At the HSE06 level, a Mo_i center in diamond cubic Si (charge +1, spin 1/2, about C3v symmetry, nucleus: Si with 4 Si at 2.34 to 2.39 Å and 1 Mo at 2.49 Å, 2.49 Å from the atom with the most spin) (remark: sensitive to the k-mesh; rough, as it's sensitive to the k-mesh; the isotropic part lacks core polarization) shows a ²⁹Si HFC A_xx (principal value of smallest magnitude) of 45.1 MHz, a middle principal silicon-29 HFC value by magnitude of 47.1 MHz and a ²⁹Si principal hyperfine coupling constant of largest magnitude of 47.1 MHz. At the HSE06 level, the V_Si–V_C pair in 4H-SiC (4H polytype, charge -1, spin 1/2, on the quasi-cubic site of C and the quasi-cubic site of Si, about Cs symmetry, nucleus: Si with 4 C at 1.81 to 1.91 Å, 3.67 Å from the atom with the most spin, mean of 2 alike) (remark: the isotropic part lacks core polarization) shows a ²⁹Si HFC A_xx (principal value of smallest magnitude) of 5.05 MHz, a middle principal silicon-29 HFC value by magnitude of 5.60 MHz and a ²⁹Si principal hyperfine coupling constant of largest magnitude of 5.72 MHz.